Simulation summary

- CrCu₂ZnN [P4/mmm]: DFT (LDA) (remark: doubtful: it includes the strain energy of another functional's geometry) ΔEf 0.0 eV atom⁻¹
- In₂AlGa₂P₄As [Cm]: DFT-HSE06 computed band gap 1.9 eV